{"formula": "Mn2Fe4MgZnN2", "sg": "I4/mmm", "xc": "DFT-LDA", "remark": "doubtful: it includes the strain energy of another functional's geometry", "enthalpy of mixing ΔH_mix from the P4/mmm end members MnFe₂ZnN and MnFe₂MgN [meV atom⁻¹]": 3.593}
{"formula": "Zr₈C₂SO", "sg": "C2/m", "xc": "MS-B86bl", "volume per atom [Å3/atom]": 17.8}
{"formula": "WMn₄Al", "sg": "F4̄3m", "case": "Mo at the Mn position, site fraction 1/16", "xc": "GGA-PBEsol", "remark": "doubtful", "cell spin magnetic moment [μ_B]": 5.825}
{"formula": "Rb₃KC₄O₄", "sg": "Amm2", "xc": "HSE12", "calculated Eg [eV]": 3.76}
{"formula": "Ti₆CN₅", "sg": "P3̄m1", "xc": "r²SCAN", "lattice constant a [Å]": 3.004, "c lattice constant [Å]": 14.72}
{"formula": "MnRuP4", "sg": "P2/m", "xc": "GGA-PBEsol", "volume per atom [Å3/atom]": 13.6}
{"formula": "PtCd₄", "sg": "I4/m", "xc": "WC", "density of states within about 0.4 eV of the Fermi energy [states/eV per atom]": 0.260}
{"formula": "GeSi7", "sg": "Pmma", "case": "neutral Ge-on-Si antisite (site 2 of 5), 32-atom cell, Si-rich", "xc": "GGA-PBEsol", "formation energy E_f [eV]": -0.04}
{"formula": "CsRb₂TcO₄", "sg": "I4̄2m", "xc": "MACE-MPA-0 (machine-learned potential)", "remark": "doubtful: the cell and its end members may not have kept one structure", "enthalpy of mixing ΔH_mix from the I4̄2m end members Cs₃TcO₄ and Rb₃TcO₄ [meV atom⁻¹]": -11.89}
{"formula": "La₂RhSn₄ (010) surface", "sg": "Amm2", "case": "11.5 Å thick layer", "xc": "HSE", "calculated Eg [eV]": 0.00}
{"formula": "In₂MnHf₂S₆", "sg": "C2/m", "xc": "mBEEF", "magnetization M [Bohr magnetons per atom]": 0.45}
{"formula": "La₃Ir₈In", "sg": "R3m", "xc": "r²SCAN", "density of states within about 0.4 eV of the Fermi energy [states/eV per atom]": 0.910}